According to rev-vdW-DF2, UO₂ (Fm3̄m, cubic) has a magnetic moment of 0.67 μB per atom.

As measured, CuF2 (P21/c) has a formation enthalpy of -538.9 kJ/mol (monoclinic, 298 K). At the RPA level, monoclinic CuF₂ (single point on the r2SCAN geometry) shows a formation energy of -1.75 eV per atom.

According to r²SCAN, Ba₂GdInTe₅ (Cmc2₁, orthorhombic) has a formation energy of -1.57 eV per atom.

As measured, KBH4 (Fm-3m) has a formation enthalpy of -227.4 kJ/mol (298 K). According to PBE+D3, β-KBH₄ has a formation energy of -0.43 eV per atom.